- In2S3 monolayer (α-In2Se3 prototype), at -1% biaxial strain, uniform polarization reversal at fixed lattice, starting with the fourfold metal below and sixfold above, s is the path length over all atoms: r²SCAN+rVV10 (remark: not checked against measurements) height of the middle anion above the metals' mean at s = 2.94 Å 0.01 Å, height of the middle anion above the metals' mean at s = 3.35 Å -0.03 Å, height of the middle anion above the metals' mean at s = 3.76 Å -0.12 Å, height of the middle anion above the metals' mean at s = 4.29 Å -0.23 Å, height of the middle anion above the metals' mean at s = 4.71 Å -0.30 Å, height of the middle anion above the metals' mean at s = 5.22 Å -0.36 Å
- monoclinic ZrO2 (P21/c), interstitial F next to interstitial H, charge -1, spin 1/2, about C1 symmetry, nucleus: Zr with 7 O at 2.08 to 2.27 Å, 3.24 Å from the atom with the most spin: PBEsol on HSE06 geometries (remark: this charge is never the stable one) Voronoi spin population of the atom 0.128 electrons
- the gas-phase dissociative ionization e⁻ + Mo(NtBu)F → MoF⁺ + NtBu + 2 e⁻: PBE0-D3(BJ)//ωB97X-D3(BJ) (remark: not checked against measurements) minimum energy thermochemically required for the reaction at 0 K 12.72 eV
- Cr–La pair (neutral atoms, isolated), lowest electronic state found, head-on collision, by centre-of-mass energy: scalar-relativistic r²SCAN (remark: not checked against measurements; r2SCAN's free La atom has a configuration that isn't the lowest in CCSD(T)) minimum internuclear distance at a collision energy of 1 eV 1.787 Å, minimum internuclear distance at a collision energy of 3 eV 1.694 Å, minimum internuclear distance at a collision energy of 10 eV 1.528 Å, minimum internuclear distance at a collision energy of 30 eV 1.325 Å, minimum internuclear distance at a collision energy of 100 eV 1.074 Å
- splitting of C2H5* into CH3* and CH2* on the TaSi2(10-12) surface with silicon as the outermost layer: rev-vdW-DF2 d(C–C) at the saddle point for the bond being cleaved 2.10 Å, abs(ν_imag) at the TS, rigid slab 539 cm^-1, Q_ads^TS (Bader, net) -0.78 e, E_ZPE(TS) − E_ZPE(IS) -0.08 eV
- Si(100)-(2×1) surface with every surface dimer terminated by one H per atom, etch step Cl2(g) → Cl (held as an anion, near the surface but with no covalent bond to it) + Cl (on a further Si and a further Si), with the surface's Si-Si parted (the first reaction of Cl2 near the Si-Si back bond of (*Si)2SiCl2; once the site has reacted with 1 HCl), 1.18 nm² cell: HSE06-D3(BJ)//r²SCAN+rVV10 (remark: r2SCAN+rVV10 missed its lab check on barriers; a lower path may exist; another bond may react more easily) barrier height measured from the adsorbed state 0.59 eV, transition state energy with respect to the separated reactants 0.28 eV, E_b,rev 1.64 eV, E_a,overall (largest rise from any state to a later one) 0.59 eV
- SiH2Cl2 adsorbate on a clean In0.5Ga0.5As(110) substrate, coverage 0.69 per nm², reacted: split into SiH2Cl (on As) and Cl (on Ga), 1 Si-Cl bond opened: r²SCAN+rVV10 (remark: this method missed its lab check; the alloy is an ordered stand-in; other products may be lower) ΔE_ads, reactive, from the gas phase (exothermic < 0) -1.23 eV
- Ti5Si3 (P63/mcm, no. 193), Co diffusion by exchange with a vacancy, on Ti's site, paired with a vacancy of Ti: PBEsol on r²SCAN geometries (remark: the same calculation in r2SCAN missed its lab check) activation energy of diffusion at a fixed vacancy concentration 2.54 eV